Calculated properties

* orthorhombic Hf0.5Zr0.5O2(100) on amorphous SiO2, O atom (bonded to 2 Zr at 2.05 to 2.18 Å and 1 Hf at 2.06 Å; 2.5 Å from the defect's centre; 2.9 Å into the orthorhombic Hf0.5Zr0.5O2 from the interface) at an O vacancy (charge -2; 1.8 Å into the orthorhombic Hf0.5Zr0.5O2 from the interface) in a stack: HSE (remark: one small model of the interface; the alloy is an ordered stand-in) ground-state intrinsic atomic orbital charge q_IAO of O -0.76 e
* fluorinated wurtzite ZnO(10-10), with 11.9 F per nm², band of the symmetric Zn-F stretch of F bonded to two Zn (mixed with the skeletal bend at Zn bonded to two F and two O; 4 modes per cell), 1.3 nm² cell: GGA-PBEsol (remark: not checked against measurements; rough, from few k-points) integrated IR absorption intensity per cell, summed over both in-plane polarisations 96 km/mol
* Cl-for-Se substitution in a freestanding 1T-phase HfSe2 monolayer: HSE ground-state charge for electron chemical potential at midgap 1 e, maximum stable defect charge q_max 1 e, stable charge state, min. 0.00 e
* CF4/β-Si3N4(0001) adsorption system with site densities of 6.0 per nm² for NH2 and 6.0 per nm² for NH, coverage 0.67 per nm², intact: ωB97M-V//r²SCAN+rVV10 (remark: not checked against measurements) E_slab+ads − E_slab − E_ads,free -0.20 eV
* the aqueous cleavage of the Si-Ge bond of SiH2(OH)-Ge(SiH3)3 (a cluster model of SiGe) by water, 3 further explicit waters, in pure water, an alternative to the lowest path found, direct path with no adduct: ωB97M-V/C-PCM//B3LYP-D4 (remark: this method missed its lab check; ωB97M-V's barriers for Ge and SiGe are far above those from measured etch rates) Δ‡G at 25 °C (greatest increase from the reactants or any preceding local minimum) 68.7 kJ mol⁻¹
* B1 magnesia, hydrogen–fluorine complex (H_i–F_O), in its lowest form at each charge: r²SCAN (remark: not checked against measurements) lowest principal elastic dipole moment at charge 0 (positive sign: defect expands the lattice) 8.2 eV, median of the three elastic dipole tensor eigenvalues for the defect with charge 0 (positive when the crystal tends to expand) 8.2 eV, largest principal value of the elastic dipole tensor in charge state 0 (positive for lattice expansion) 18.4 eV
* reaction [Co(H2O)6]²⁺ + C3H6NO2⁻ ⇌ [Co(C3H6NO2)(H2O)4]⁺ + 2 H2O in aqueous solution, ligand, in any protonation state: β-alaninate: ωB97M-V/C-PCM//B3LYP-D4 with no outer waters (remark: the same calculation in ωB97M-V/SMD missed its lab check) base-10 logarithm of the binding constant K at 25 °C 17.2
* gaseous Ti(OtBu), name: (tert-butoxo)titanium: r²SCAN-D4//ωB97X-D3(BJ) (remark: not checked against measurements; a ground state's spin is unsure) ionization energy without geometry relaxation 5.63 eV, adiabatic ionization energy (AIE) including structural rearrangement of the cation 5.81 eV, vertical electron affinity 0.70 eV, EA_ad 0.85 eV
* Hf0.5Zr0.5O2:Si (Pca2₁, Si on 6.25% of cation sites), stress-free, one quasi-random Hf15Zr15Si2O64 cell, uniform polarization reversal through the tetragonal structure: DFT-LDA (remark: the same calculation in r2SCAN+rVV10 missed its lab check; the tetragonal structure is distorted; real films switch at far lower fields) E_c,int from the path's maximum slope, forward direction 24.2 MV/cm, E_c,int from the path's maximum slope, backward direction 10.0 MV/cm
* B20 ruthenium monosilicide, copper interstitial defect (Cu_i): r²SCAN (remark: the spin is unsure; a lower state may be missing) number of unpaired electrons in the +1 charge state 0.0, number of unpaired electrons in the 0 charge state 1, μ_Cu in the PAW sphere at defect charge state q = 0 0.00 μ_B
* wurtzite Al0.75Sc0.25N containing 16.7 at.% lanthanum relative to total cations, (0001) film at +3% biaxial strain, one quasi-random Al28Sc12La8N48 cell, uniform polarization reversal through the layered hexagonal structure: r²SCAN (remark: not checked against measurements) barrier height for polarization switching 189.9 meV per formula unit, ΔE(reversed − initial), same dopant site occupancy -0.4 meV per formula unit, spontaneous polarisation along c, taken as half the switched charge 87.7 μC/cm2
* initially clean Al(111) after adsorption of 10.9 I atoms per nm², removal of one surface atom as AlI3(g), 0.83 nm² cell: RPBE//r²SCAN+rVV10 (remark: not checked against measurements; a rebuilt layer, which a real surface needn't reach; an upper bound) energy of removal at the most favourable site found, using surface ligands where any are needed -1.60 eV